Computed values

formula; symmetry; system; theory; remark; calculated band gap [eV]; expt.
Al2AsN; Cm; -; DFT-LDA; -; 1.36; -
In4PAsSb2(11-20); P3m1; 8.8-Å-thick slab; HISS+SOC; -; 1.65; -
Ta2Rh2In; -; (001)-oriented slab, thickness ≈ 8 Å, indices referred to the ordered cell; DFT-LDA; -; 0.00; -
CaY2HfP4; P2/m; -; GGA-PBEsol; -; 0.00; -
SrCaPd6Ga; Cm; -; HSE; -; 0.00; -
AuAgSn2(010); P2_1/m; 6.5-Å-thick slab; HSE; -; 0.00; -
Co3Al4(11-20); R3m; 6.8-Å-thick slab; HISS; -; 0.00; -
Y2Au3Ge; Pmm2; -; vdW-DF2; -; 0.00; -
Sr4Mg3Ag; P4/mmm; (110) surface, 14.3 Å film; HSE; -; 0.00; -
paramontroseite VO2(100); -; 18.5-Å-thick slab; HSE; -; 0.00; bulk VO2 (monoclinic, P21/c): band gap = 0.7 eV (low-temperature semiconducting phase)
SbAsTe3; C2/m; 2D form, thickness of 2 layers; optB86b-vdW; -; 0.37; -
MgHgZnS3(100); Imm2; 7.9-Å-thick slab; PBEsol+D3(BJ)+U; -; 1.57; -
Al4Te3S3; Cm; -; WC; -; 2.32; -
RbReO4(001); I4_1/a; 13.0-Å-thick slab; N12-SX; -; 6.02; -
GaIn2N3; Imm2; -; GGA-PBEsol; doubtful: it relaxed to a cell whose proportions differ from the given one's by over 8%; 0.02; -
Sn3Se4(110); C2/m; 7.6-Å-thick slab; GGA-PBEsol; -; 0.21; -
YInSe3; P3m1; -; mTASK; -; 1.83; -
Nb2Co2In; P4/mbm; -; vdW-DF; -; 0.00; -
SrCu2Sn(11-20); R-3m; 8.9-Å-thick slab; HSE12; -; 0.00; -
SrLaTeSe(11-20); R3m; 11.0-Å-thick slab; r²SCAN; -; 0.00; -
Sc7Rh2Se2; Imm2; (010) surface, 21.0 Å film; HSE; -; 0.00; -
GdCuO2; -; (11-20) film, about 7 Å thick (on the ordered crystal's own axes), with Ga for the outermost Gd; GGA-PBEsol; -; 1.63; -
CsKNa2Te2(11-20); P-3m1; 10.7-Å-thick slab; HSE; -; 2.46; -
MgZrRh; Pnma; -; HSE; -; 0.00; -